DFT results

Q: What does SevenNet-0 (machine-learned potential) give for La2ZnGa2 (C2/m)?
A: The bulk elastic modulus is 49 GPa.

Task: estimate the EAM (force field) result for Al₅Ag₂Ni (R3m, No. 160).
Answer: bulk elastic modulus 100 GPa

Task: estimate the PBEsol result for Tl₃NaBr₄ (Cmmm, No. 65).
Answer: bulk elastic modulus 21 GPa

Task: estimate the MACE-MPA-0 (machine-learned potential) result for Ag₂Au₂Mg₃ (R3̄m, No. 166).
Answer: bulk elastic modulus 67 GPa

Task: estimate the SevenNet-l3i5 (machine-learned potential) result for PtBaTe (P6₃/mmc, No. 194).
Answer: bulk elastic modulus 60 GPa

Task: estimate the HSE06 result for Pt3NiAl4 (P4/mmm).
Answer: bulk elastic modulus 192 GPa

Task: estimate the SevenNet-l3i5 (machine-learned potential) result for Cd₂Pd₃Ag₃ (Fmmm, No. 69).
Answer: bulk elastic modulus 109 GPa

Q: What does PBEsol give for VCoSrBaO₆ (F4̄3m, No. 216)?
A: The bulk elastic modulus is 186 GPa.

Q: What does MACE-MPA-0 (machine-learned potential) give for L12 Co₃Cr?
A: The bulk elastic modulus is 198 GPa.

Task: estimate the PBEsol result for ScCu5 (P6/mmm).
Answer: bulk elastic modulus 137 GPa

Task: estimate the PET-OMat-S (machine-learned potential) result for Cu₃Ni₂RhCo (P2₁/m, No. 11).
Answer: bulk elastic modulus 151 GPa

Task: estimate the PET-OMat-S (machine-learned potential) result for Ni₂Pt₄RuIrMo₈ (Imm2, No. 44).
Answer: bulk elastic modulus 255 GPa

Q: What does EAM (force field) give for PdCo₃Ti₄ (R3̄m, No. 166)?
A: The bulk elastic modulus is 134 GPa.

Q: What does SevenNet-0 (machine-learned potential) give for AlCo₅ (P6̄2m, No. 189)?
A: The bulk elastic modulus is 188 GPa.

Task: estimate the r2SCAN result for RuGd₇I₁₂ (R3̄, No. 148) (remark: doubtful: the cell isn't fully relaxed).
Answer: bulk elastic modulus 18 GPa

Q: What does PBEsol give for KLi2As (Pmmn)?
A: The bulk elastic modulus is 21 GPa.

Q: What does MACE-MPA-0 (machine-learned potential) give for AgYS₂ (P2₁2₁2₁, No. 19)?
A: The bulk elastic modulus is 57 GPa.

Q: What does EAM (force field) give for Cu₂CoTi (Fmmm, No. 69) (remark: doubtful: it relaxed to a cell whose proportions differ from the given one's by over 8%)?
A: The bulk elastic modulus is 108 GPa.

Task: estimate the MACE-MPA-0 (machine-learned potential) result for Fe3Co2 (I4/mmm).
Answer: bulk elastic modulus 213 GPa

Q: What does SevenNet-0 (machine-learned potential) give for LiAlSnSe4 (Imma)?
A: The bulk elastic modulus is 46 GPa.

Task: estimate the r2SCAN result for SrBa₂O₃ (Immm, No. 71).
Answer: bulk elastic modulus 80 GPa

Q: What does PET-OMAD-S (machine-learned potential) give for MoZrTi₂C₄ (R3m, No. 160)?
A: The bulk elastic modulus is 254 GPa.

Q: What does MACE-MPA-0 (machine-learned potential) give for AgZn2Ga (R3m)?
A: The bulk elastic modulus is 62 GPa.

Task: estimate the PET-MAD-S 1.6+D3(BJ) (machine-learned potential) result for Sb₄STe₅ (C2/m, No. 12).
Answer: bulk elastic modulus 31 GPa

Q: What does SevenNet-0+D3(BJ) (machine-learned potential) give for CuAsF₅ (C2/c, No. 15) (remark: not the ground state)?
A: The bulk elastic modulus is 21 GPa.

Q: What does PBEsol give for Cu₄Ni (I4/mmm, No. 139)?
A: The bulk elastic modulus is 181 GPa.

Task: estimate the MACE-MPA-0 (machine-learned potential) result for stishovite (SiO2) (P42/mnm).
Answer: bulk elastic modulus 281 GPa
Experimentally, it has a bulk modulus of 313 GPa (stishovite (rutile type), fitted with K' = 1.7).

Task: estimate the PET-OMAD-S (machine-learned potential) result for Ga₇N₄P₃ (R3m, No. 160).
Answer: bulk elastic modulus 116 GPa

Q: What does PET-MAD-S 1.6 (machine-learned potential) give for NbRbCl₆ (R3̄m, No. 166)?
A: The bulk elastic modulus is 13 GPa.

Q: What does PBEsol give for VNbHf₄Ge₄ (P4/m, No. 83)?
A: The bulk elastic modulus is 159 GPa.

Q: What does AM05 give for Au₄KCs₃ (Im3̄m, No. 229)?
A: The bulk elastic modulus is 12 GPa.

Task: estimate the PBEsol result for SnPbBi₂O₆ (R3, No. 146) (remark: doubtful: the cell is unstable against strain in DFT).
Answer: bulk elastic modulus 84 GPa